{"compound": "Mo-substituted ZnO (P63mc, Zn-site dopant fraction 2.08%, dopant density 8.8×10²⁰ cm⁻³)", "system": "neutral dopants in a periodic supercell, undoped r2SCAN lattice parameters, without SOC", "method": "LAK on r²SCAN geometries", "remark": "not checked against measurements", "mean energy of the lowest majority-spin Mo d level in the conduction band (above the valence band edge) [eV]": 3.17, "bottom of the lowest majority-spin Mo d level in the conduction band (above the valence band edge) [eV]": 3.01, "top of the lowest majority-spin Mo d level in the conduction band (above the valence band edge) [eV]": 3.23, "occupancy of the lowest majority-spin Mo d resonance in the conduction band [%]": 0.0, "share on Mo of the lowest majority-spin Mo d level in the conduction band [%]": 55}
{"compound": "quartz (SiO2)", "space_group": "P3221, trigonal", "system": "Fe interstitial (Fe_i), charge +1, spin 3/2, about C2 symmetry, nucleus: O with 2 Si at 1.61 to 1.63 Å, 2.95 Å from the atom with the most spin, mean of 2 alike", "method": "HSE06", "¹⁷O principal hyperfine coupling constant (smallest in magnitude) [MHz]": 0.14, "principal component of A(¹⁷O) with the second-largest magnitude [MHz]": 1.42, "largest-magnitude principal value of the ¹⁷O hyperfine tensor [MHz]": 1.49, "core-polarization contribution to the ¹⁷O isotropic hyperfine coupling constant [MHz]": 0.06}
{"compound": "AbbA AcB structure of the antiparallel (AP) bilayer with ZrS2 above GaSe", "system": "stacking written from the bottom layer up, anion sites capitalized, lattice mismatch fully accommodated by strain", "method": "optB86b-vdW", "remark": "not checked against measurements", "change in electrostatic potential from the bottom vacuum to the top vacuum [mV]": -163.4}
{"compound": "amorphous InGaZnO4 with 6.9 OH groups/nm²", "system": "Cl atom (in ClH2Si; bonded to Si) of reacted SiH2Cl2 (split into ClH2Si (on O) and Cl (on Ga)), surface concentration Γ = 0.86 nm⁻²", "method": "r²SCAN on r²SCAN+rVV10 geometries", "remark": "one small patch, and a learned potential made the glass; the surface is metastable, as it has a lower form; other products may be lower", "ground-state Bader charge of Cl [e]": -0.76, "Bader charge on core-ionised Cl, counting the hole's positive charge [e]": 0.01, "increase in the adsorbate's Bader electron population with the core hole (an overestimate of the charge transfer)": 0.13}
{"compound": "OH- and H-covered (10-10) face of GaN (one OH on each topmost gallium, one H on each topmost nitrogen)", "system": "etch step *Ga + *OH + HBr(g) → *Ga-Br + H2O(g) (HBr turning OH into H2O), lateral cell size: 0.99 nm²", "method": "RPBE//r²SCAN+rVV10", "remark": "not checked against measurements; a higher saddle may lie on the way; the saddle covers only a later part of the step", "activation energy relative to the start of the reaction path [eV]": 0.38, "saddle-point energy relative to the separated-reactant asymptote [eV]": 0.04, "overall activation energy (maximum energy rise from any state to any later state, desorption included) [eV]": 0.38}
{"compound": "isolated neutral Ba–Os atom pair", "system": "spin-polarized (unrestricted), lowest state found", "method": "scalar-relativistic r²SCAN", "number of unpaired electrons (nα − nβ) at r = 1 Å": 0.00, "number of unpaired electrons (nα − nβ) at r = 1.1 Å": 0.00, "number of unpaired electrons (nα − nβ) at r = 1.2 Å": 0.00, "number of unpaired electrons (nα − nβ) at r = 1.3 Å": 0.00, "number of unpaired electrons (nα − nβ) at r = 1.4 Å": 0.00, "number of unpaired electrons (nα − nβ) at r = 1.5 Å": 0.00}
{"compound": "CHCHCCHC on Co(0001)", "method": "rev-vdW-DF2", "remark": "this method missed its lab check", "ΔEf [CH4(g)/H2(g) reference] [eV]": 5.50}
{"compound": "amorphous In-Ga-Zn oxide (In:Ga:Zn = 4:2:3)", "system": "Zn atom (bonded to 5 O; 3.83 Å from the defect) at interstitial H (charge -1; as H on metal; nearest metals Zn at 1.6 Å, In at 1.9 Å, In at 2.4 Å, In at 3.1 Å and In at 3.2 Å)", "method": "LAK on r²SCAN geometries", "remark": "such values missed their lab check; a learned potential made the glass; usually not the lowest form at this charge; includes a lasting rearrangement of the glass", "⁶⁷Zn C_Q [MHz]": 14.1}
{"compound": "β-Si3N4(0001) slab terminated by 6.0 NH2 and 6.0 NH per square nanometer of surface", "system": "surface N atom (bonded to H and Si, and to Hf of the adsorbate; 0.1 Å above the adsorbate-free surface's top heavy atom; one of 2 alike) beside the adsorbed product of the step N-H* + N-Hf(NMe2)3* → (N)2Hf(NMe2)2* + HNMe2 (earlier: Hf(NMe2)4 binds at N-H and loses NMe2 as HNMe2), surface concentration Γ = 0.67 nm⁻²", "method": "r²SCAN ΔSCF on r²SCAN+rVV10 geometries", "remark": "its lab check passed, but had no case like this; the product may have lower forms", "N 1s core-level binding energy (CLBE, from the surface's pre-adsorption vacuum level, aligned to one measured peak) [eV]": 400.61, "binding energy offset of the nitrogen 1s photoemission peak from the substrate's own peak [eV]": 0.19, "initial-state component of the N 1s binding energy shift with respect to the substrate line [eV]": 0.08, "N 1s XPS shift due to final-state effects, measured from the substrate's own peak [eV]": 0.11}
{"compound": "adsorbate-free W(110)", "system": "O atom (in C2H4O; bonded to H and C, and to W of the surface) of reacted acetic acid (split into C2H4O (on W) and O (on W)), surface concentration Γ = 0.88 nm⁻²", "method": "RPBE ΔSCF on r²SCAN+rVV10 geometries", "remark": "its lab check passed, but had no case like this; other products may be lower", "O 1s XPS peak position on a Fermi-referenced binding-energy scale calibrated with one measured line [eV]": 532.85}
{"compound": "reaction Ti(C6H6)* → Ti* + C6H6* on Al-terminated γ-TiAl(110)", "method": "harmonic transition-state theory on r²SCAN+rVV10//rev-vdW-DF2", "remark": "the same calculation in rev-vdW-DF2 missed its lab check on barriers; the energy of spin polarization is rev-vdW-DF2's; may be too high, as its change with spin is borrowed; the slab's lower magnetic state isn't used", "log10 k_fwd (s⁻¹) at 200 °C": -14.1, "log10 k_fwd (s⁻¹) at 300 °C": -9.1, "log10 k_fwd (s⁻¹) at 400 °C": -5.7, "log10 of the reverse rate coefficient in s⁻¹ per surface site at 300 °C, for unit coverages of the reacting species": 8.4}
{"compound": "fluorinated rutile SnO2(110), with 9.3 F per nm²", "system": "reaction Sn* + 4 F* + 4 Hacac(g) → Sn vacancy + Sn(acac)4(g) + 4 HF(g) at a top Sn atom (originally bonded to 5 O and 1 F), 1.29 nm² cell", "method": "ωB97M-V//r²SCAN+rVV10", "remark": "r2SCAN+rVV10 missed its lab check on which materials etch; sensitive to the slab's thickness", "energy of the overall reaction per atom removed [eV]": 6.04}
{"compound": "sphalerite-structure GaN:(Li,Nb) with 8.33 at.% Li and 8.33 at.% Nb relative to all cations", "system": "cell and ions relaxed to zero stress, single Ga40Li4Nb4N48 SQS cell", "method": "r²SCAN+rVV10", "average effective coordination number of Ga": 3.9, "average bond length lav of Ga [Å]": 1.943, "average effective coordination number of Nb": 3.9, "average bond length lav of Nb [Å]": 1.942, "average effective coordination number of Li": 3.7, "average bond length lav of Li [Å]": 2.025}
{"compound": "reaction Me-amd* + O* → CH3NC(CH2)NCH3* + OH* on Ru(10-11)", "system": "Me-amd: N,N'-dimethylacetamidinate", "method": "rev-vdW-DF2", "remark": "the barrier may be too low, as DFT didn't follow the whole path", "stretched C-H bond length in the TS geometry (bond breaking) [Å]": 1.52, "hydrogen-oxygen distance in the activated complex (bond being formed) [Å]": 1.14, "ν‡ (magnitude of the imaginary frequency, fixed slab) [cm-1]": 827, "Q_ads^TS (Bader, net) [e]": -1.24, "ΔZPE‡ (forward) [eV]": -0.12}
{"compound": "gaseous W2F8S2 in the saturated vapor over solid WSF4", "system": "chain structure, space group Pca21, 8 formula units per primitive cell", "method": "rev-vdW-DF2", "remark": "this method missed its lab check on differences between like compounds; melting and decomposition are ignored; this functional's sublimation energies depend on the pseudopotentials", "mole fraction at T(P_vap = 1 Torr)": 0.00011}
{"compound": "amorphous W2N with one added Be atom", "system": "relaxation started from the biggest holes in the network, averaged over sites", "method": "RPBE on r²SCAN geometries", "remark": "the same calculation in r2SCAN missed its lab check; a learned potential made the glass; the glass settled further at some sites; single hops understate the barrier to diffusion", "smallest single-jump activation barrier [eV]": 0.78, "solution energy at the easiest hop's saddle against bulk Be [eV]": 0.48}
{"compound": "gaseous SnF2Br", "system": "name: bromodifluorotin", "method": "binary-encounter-Bethe (BEB) theory on Hartree-Fock orbitals with an ωB97M-V threshold", "remark": "not checked against measurements", "maximum total ionisation cross section by electron impact [Å²]": 8.41, "position of the maximum in the electron ionisation cross-section [eV]": 80}
{"compound": "clean (100)-oriented TiN surface", "system": "O atom (bonded to Ti of the surface; one of 3 alike) of reacted O3 (split into 3 × O (on Ti)), surface concentration Γ = 0.86 nm⁻²", "method": "RPBE ΔSCF on r²SCAN+rVV10 geometries", "remark": "not checked against measurements; other products may be lower", "O 1s XPS chemical shift referenced to O bonded to O in gas-phase O3, with the work function of the surface without adsorbate added [eV]": -10.23}
{"compound": "AlRu", "space_group": "Pm-3m, cubic", "system": "(6 5 -1) face, stepped surface with (110) terraces, unreconstructed", "method": "PBEsol", "remark": "not checked against measurements", "surface energy per unit area [J/m^2]": 2.69}
{"compound": "amorphous In-Ga oxide (In:Ga = 3:1)", "system": "O atom (bonded to 2 In and 1 Ga; 3.48 Å from the defect) at an O vacancy (charge 0; the missing O was bonded to 4 In; nearest metals In at 1.9 Å, In at 2.1 Å, In at 2.3 Å, In at 3.0 Å and Ga at 3.2 Å)", "method": "r2SCAN", "remark": "such values missed their lab check; a learned potential made the glass; it may ionize in a larger cell", "electric quadrupole coupling constant C_Q of the O-17 nucleus [MHz]": -4.05, "quadrupolar asymmetry": 0.53}
{"compound": "single W atom on unsupported 1H-phase MoTe2 monolayer with one Mo atom removed", "system": "as adsorbed, periodic sheet model with 62 atoms", "method": "r²SCAN+rVV10", "energy of the highest occupied state referenced to the atom-side vacuum level [eV]": -4.66, "lowest unoccupied level relative to vacuum on the atom side [eV]": -4.26}
{"compound": "H + Zn(C2H5)2 → H2 + Zn(CH3CH)(C2H5) (abstraction, gas phase)", "method": "ωB97X-D3(BJ)", "length of the first reactant's carbon–hydrogen bond undergoing reaction [Å]": 1.11, "BO_Mayer(C–H) of the reacting bond in reactant 1": 0.94, "q_Hirshfeld(Zn) in the first reactant [e]": 0.48, "first-reactant Hirshfeld net charge on the reacting C [e]": -0.26}
{"compound": "Ta(HN(CH3)2)(N(CH3)2)2(NH) adsorbed on N-terminated ε-TaN(10-11)", "method": "optB88-vdW//rev-vdW-DF2", "remark": "the same calculation in rev-vdW-DF2 missed its lab check", "ΔE_form (ref. Ta(s), CH4(g), NH3(g), H2(g)) [eV]": -0.38}
{"compound": "Σ27 (552)[1-10] symmetric tilt grain boundary in fcc Ir", "method": "PBEsol", "remark": "not checked against measurements", "work of separation [J/m^2]": 4.70}